First-principles data

Compound & Case & Theory & Remark & Result \\
\hline
TiO₂:Sc (rutile, 2 Sc_Ti + 1 V_O in 8 f.u.) & lowest arrangement found, (101) film clamped to the lattice of RuO2, space group P1, the ideal rutile cell's axes & r2SCAN+rVV10 & not checked against measurements; undoped rutile TiO2 comes out much too soft; includes local shifts around the defects & polar displacement parallel to a averaged over titanium sites 0.048 angstrom; site-averaged Ti polar displacement δb 0.047 angstrom; mean polar off-centring of titanium along the c axis 0.001 angstrom; ionic polarization P_ion (nominal charges) 7.1 μC/cm2 \\
amorphous Si₄₀O₇₀ cell representing SiOₓ at x = 1.75 & reaction Si-O + H2O → Si-OH + H-O of one molecule with one Si-O bond, at one 1.62 Å bond picked as typical, with the attacked Si bonded to 4 O, and the leaving O to 2 Si at an angle of 125° to the bond & r2SCAN on r2SCAN+rVV10 geometries & not checked against measurements; the glass is a bond-switching model & pre-reactive complex energy relative to the separated reactants (free molecule and empty glass) -0.31 eV \\
gas-phase ion-pair formation e⁻ + InMe2(CF3) → InMe(CF3)⁺ + CH3⁻ + e⁻ & - & CCSD(T)//ωB97X-D3(BJ) & not checked against measurements & thermochemical onset at 0 K 9.48 eV \\
SiO₂ on unstrained Si₀.₇₅Ge₀.₂₅(001) & Si atom (bonded to 1 O at 1.67 Å, 2 Si at 2.36 to 2.37 Å and 1 Ge at 2.40 Å; 1.0 Å into the Si0.75Ge0.25 from the interface) in a stack & DFT-HSE06 & one small model of the interface; the alloy is an ordered stand-in & ground-state intrinsic atomic orbital (IAO) charge on the silicon atom 0.50 e \\